Compound  Space group  Method  Remark  Mixing enthalpy with respect to P63/mmc YCuSi and P63/mmc ScCuSi [meV atom⁻¹]
YSc3Cu4Si4  C2/m  PET-OMat-S (machine-learned potential)  doubtful: the cell and its end members may not have kept one structure  8.073
YScCu2Si2  Imm2  DFT (LDA)  doubtful: it includes the strain energy of another functional's geometry  26.78